Q: What does G0W0 with spin-orbit coupling give for sodium iodate in R3c?
A: The computed bandgap energy is 4.9 eV.

Q: What does r²SCAN+rVV10 give for Fr2SnBi2 in Cccm?
A: The computed bandgap energy is 0.1 eV.

Task: estimate the HSE result for Au1 I3 Li2 in P-42₁m.
Answer: computed bandgap energy 3.3 eV

Q: What does HSE give for Ga3 Mg1 N3 in P3m1?
A: The computed bandgap energy is 2.7 eV.

Experimentally, RbF (Fm-3m) has a band gap of 10.3 eV (NaCl structure).
Q: What does PBE0 give for B1 rubidium fluoride?
A: The computed bandgap energy is 8.3 eV.

Task: estimate the HSE result for SrCd2SbP in P21/m.
Answer: computed bandgap energy 0.7 eV

Task: estimate the r²SCAN result for perovskite SrVO₃.
Answer: computed bandgap energy 0.0 eV

Task: estimate the rev-vdW-DF2 result for Cu1 Ge1 Na3 S4 in C2.
Answer: computed bandgap energy 2.1 eV